{"formula": "Al₆Pt₃NbTa₂", "sg": "No. 65", "xc": "PET-OMat-S (machine-learned potential)", "remark": "doubtful: the cell and its end members may not have kept one structure", "energy of mixing from NbPtAl2 and TaPtAl2 in the P4/mmm structure [meV/atom]": -0.184}